First-principles data

When a Sc–C defect pair (Sc_Hf–C_O) in monoclinic HfO2 [P21/c] (charge +2, spin 1/2, on the O site with 3 Hf at a mean 2.08 Å, about C1 symmetry, nucleus: Hf with 7 O at 2.07 to 2.21 Å, 2.9 Å from the atom with the most spin) is calculated with hybrid DFT (HSE06), the net unpaired spin inside the atomic Voronoi polyhedron is 0.010 electrons, the local p-channel spin population (PAW-sphere projection) is 0.001 electrons and the N_d↑ − N_d↓ in the atom's PAW sphere is 0.008 electrons. When a Ti–Si defect pair (Ti_Si–Si_C) in 4H-SiC [P63mc] (4H polytype, charge -1, spin 1/2, on the quasi-cubic site of C and the quasi-cubic site of Si, about Cs symmetry, nucleus: Si with 3 C at 1.88 to 1.89 Å and 1 Si at 2.17 Å, 3.82 Å from the atom with the most spin, mean of 2 alike) is calculated with hybrid DFT (HSE06), the net unpaired spin inside the atomic Voronoi polyhedron is 0.008 electrons, the s contribution to the site's PAW-sphere spin magnetisation is 0.003 electrons and the local p-channel spin population (PAW-sphere projection) is 0.003 electrons.